Simulation summary

orthorhombic Ru3Pt in Imm2
functional: r²SCAN
longest distance from Ru to its first shell of neighbours: 2.735 Å